{"formula": "NbPt on amorphous Al2O3", "xc": "r2SCAN", "remark": "a learned potential made the glass; this method failed a lab check: effective work function on HfO₂", "effective work function [eV]": 4.41}
{"formula": "Ti (101̄1) [P6₃/mmc]/ThSiO₄ (110) [I4₁/amd] Schottky contact", "xc": "r²SCAN+rVV10 with HSE06 band edges", "remark": "this method failed a lab check: a barrier's change between two metals on one substrate", "electron barrier [eV]": 1.61, "hole barrier [eV]": 5.20}